First-principles data

Crystal, System, Functional, "Bader effective charge of Ru, positive for electron loss [e]", m_Hirshfeld(Ru) [μ_B], net spin magnetization [μ_B], Shortest Ru–N distance d_min [Å]
single Ru atom on free-standing graphene with an N-doped divacancy (4 rim C atoms replaced by N), where the adatom comes to rest, r2SCAN+rVV10, 1.14, 1.63, 2, 1.96